crystal	symmetry	system	theory	remark	result
Al4AsSb3	I-42m	-	PBEsol	doubtful	volume per atom 28 Å³/atom
Tl₂KRbBr₃Cl	#6	-	PET-MAD-S 1.6 (machine-learned potential)	-	polycrystalline transverse sound velocity 1.242 km s⁻¹; Debye characteristic temperature from elastic data 124.2 K
PdAu2Cu9	P-3m1	-	HSE06	-	volume per atom 13 Å³/atom
SrPdBr₆ (strontium palladium bromide)	#148	-	CAM-B3LYP	-	calculated bandgap energy 4.4 eV
NbTaAsP	#25	-1% biaxial strain in the (001) plane	HSE12s	-	D(E) averaged from about 0.2 eV below to about 0.2 eV above E_F 0.095 states/eV per atom; E_strain 4.191 meV atom⁻¹; avg. in-plane stress (+ = tension) -4.038 GPa
Ba-Ag-Sn compound BaAgSn	#44	-	r2SCAN+SOC	-	calculated bandgap energy 0.0 eV
In2Al5P3As4	R3m	-	r2SCAN	doubtful	length of lattice vector c 69.32 angstrom
Fr₂Ag₃Cl₅ (francium silver chloride)	#12	-	HSE06	-	lowest zone-centre optic mode frequency (negative when imaginary) -46.90 1/cm
In₃SbS₂	#71	at 0.5 GPa	PBEsol	-	D(E) averaged from about 0.2 eV below to about 0.2 eV above E_F 0.303 states/eV per atom
TiGeO₄	#119	+1.2% biaxial strain in the (001) plane	PBEsol	-	orientationally averaged effective hole mass (harmonic average) 1.700 m_0; E_strain 2.632 meV atom⁻¹; avg. in-plane stress (+ = tension) 3.372 GPa
MgPtSi	F-43m	-	LDA	-	volume per atom 17 Å³/atom
Ti-Rh-Co-Zn compound TiRhCoZn	#216	at 20 GPa	LDA	-	calculated bandgap energy 0.0 eV
C40 CrSi₂	#180	-	PBEsol+DMFT	-	largest paramagnetic-state d-shell local moment at long times 0.000 μ_B; largest instantaneous d-shell moment m_inst 1.799 μ_B
Pt-Ag-Au compound Pt₂AgAu	#10	+2% biaxial strain in the (001) plane	SOGGA	-	volume per atom 16 Å³/atom
Lu-Hf-Pd compound LuHf₃Pd₄	#8	-	PBEsol	-	E_f -0.7 eV/atom
Rb₂HgSe₂ (rubidium mercury selenide)	#139	-	LDA	-	orientationally averaged effective hole mass (harmonic average) 0.972 m_0
Ba₂Sc₂O₅ (barium scandium oxide)	#12	-	PBEsol	-	Debye characteristic temperature from elastic data 388.0 K
Ni3Ge	P63/mmc	+2.4% uniaxial strain along [1-100], other dimensions held	r2SCAN	without LO-TO splitting	highest-frequency Γ mode without LO–TO splitting 292 1/cm
Mg₂ZnCdTe₄ (magnesium zinc cadmium telluride)	#6	+2.4% biaxial strain in the (001) plane	SCAN	-	calculated E_g^dir 1.634 eV
Ba4SiGe	R-3m	-	PBEsol	-	Voigt–Reuss–Hill shear modulus 10.67 GPa; Hill-averaged Young's modulus 27.74 GPa; elastic constant C11 36.57 GPa; elastic constant C12 14.72 GPa; elastic constant C13 18.28 GPa; elastic constant C33 32.95 GPa
La3YNi4	Cm	-	MACE-MPA-0 (machine-learned potential)	-	volume per atom 22 Å³/atom
C16 NiZr₂	#140	+1.5% uniaxial strain along [110]	HSE06	-	lowest zone-centre optic mode frequency (negative when imaginary) 122.9 1/cm
CrGe₂ (chromium germanide)	#69	-	LDA	-	D(E) averaged from about 0.4 eV below to about 0.4 eV above E_F 0.381 states/eV per atom; highest Γ-point phonon frequency of the simulation cell 297.9 1/cm
MgPO₃	#148	-	HSE06	-	calculated bandgap energy 3.8 eV
Y3PtAl3Sn2	P-62m	on the lattice of Y3CoAl3Sn2	r2SCAN	-	e-ph resistivity at room temperature (I ∥ ab) 49.44 uOhm cm; ρ_ph(300 K) along c 76.90 uOhm cm; λ_e-ph 0.645; electronic mean free path at room temperature 5.056 nm
LuBa₂PO₆	#225	-	PBEsol	-	total (electronic + ionic) dielectric constant 21
Sr-Pt-Cu-Zn compound SrPtCuZn	#160	+2.4% uniaxial strain along [1-100]	AM05	-	calculated bandgap energy 0.0 eV
Ni-Au-Zn compound NiAu₂Zn	#119	-	r2SCAN	-	a-axis lattice constant 3.869 angstrom; length of lattice vector c 7.878 angstrom; density 14.59 g cm⁻³; mean distance to the closest neighbouring atom 2.736 angstrom
Sc₂InS (scandium indium sulfide)	#160	-	PBEsol	-	basal-plane ρλ 15.53 10⁻¹⁶ Ω m²; ρ × λ parallel to the c axis 33.92 10⁻¹⁶ Ω m²; Poisson's ratio ν_H in the Hill approximation 0.256; longitudinal wave speed c_L in a polycrystal 5.449 km s⁻¹; polycrystalline transverse sound velocity 3.122 km s⁻¹; Debye characteristic temperature from elastic data 378.5 K
Nb₂S (niobium sulfide)	#129	+3% uniaxial strain along [110], other dimensions held	rVV10	-	lowest zone-centre optic mode frequency (negative when imaginary) 56.13 1/cm
Ge₃SSe₅	#156	-	LDA	doubtful: it includes the strain energy of another functional's geometry	E_f -0.2 eV/atom
ordered Hf₀.₇₅Zr₀.₂₅Ge	#8	-	PET-OMAD-S (machine-learned potential)	-	E_f -0.8 eV/atom